[SCAN] trigonal YGe2SbTe5 (P3m1), in the ScGe2SbTe5 lattice: theoretical band gap = 0.39 eV
[GGA-PBE] Co2NiIn (I4/mmm): density of states within about 0.2 eV of the Fermi level = 1.317 states/eV per atom, mean Fermi velocity = 2.237 10⁵ m/s, spin polarisation near the Fermi level = -73.47 %, largest spin moment on one atom = 1.467 μB
[GGA-PBE] cubic ZrO2: hole mass (harmonic mean over directions) = 0.711 m_e
[GGA-PBE] Ca2TiMoO6 (P4/mmm), on the lattice of Ca2TiMnO6: density of states at the Fermi level = 0.243 states/eV per atom
[GGA-PBE] rhombohedral ordered Cs0.5Na0.5PbF3 (R3): density = 5.493 g/cm³, mean distance to the nearest neighbour = 2.492 Å, lattice constant a = 6.528 Å, lattice constant c = 16.82 Å, mean distance from the Na site to its 6 nearest neighbours = 2.456 Å
[HSE06@PBE] trigonal ordered Ga0.5Al0.5N (P3m1), ε = +1.5% along [0001], all other strain components zero: theoretical smallest direct gap = 3.656 eV
[PW91] Fe2Ni (Fd-3m): volume = 11.8 Å³/atom
[GGA-PBEsol] trigonal ZnHgMgS3 (P3m1): volume = 17.9 Å³/atom